{"compound": "AgVP₂Se₆", "space_group": "P1", "method": "r2SCAN+rVV10", "per-axis rms displacement of Ag atoms from equilibrium at 0 K [Å]": 0.060, "per-axis rms displacement of V atoms from equilibrium at 0 K [Å]": 0.045, "per-axis rms displacement of P atoms from equilibrium at 0 K [Å]": 0.047, "per-axis rms displacement of Se atoms from equilibrium at 0 K [Å]": 0.045}